DFT results

At the r2SCAN+rVV10 level, Sr2PdAg3Sb4 [P-4m2, No. 115] shows a closest Ag–Sb contact distance of 2.67 Å, a closest Pd–Sb contact distance of 2.75 Å and a closest Sr–Sb contact distance of 3.51 Å.

At the r2SCAN meta-GGA level, BaAg2InGa [Imm2, No. 44] shows an elastic modulus c44 of 21.7 GPa, an elastic modulus c55 of 27.8 GPa and an elastic modulus c66 of 10.5 GPa.